Calculated properties

## NiTeO3 (Pnma), gap: HSE06, wavelength: 281, period: 113, width: 34, height: 170
Meep, on r²SCAN+U with the gap of HSE06 results
wire-grid extinction ratio at 281 nm: 7.3 dB
wire-grid transmittance at 281 nm: 77 %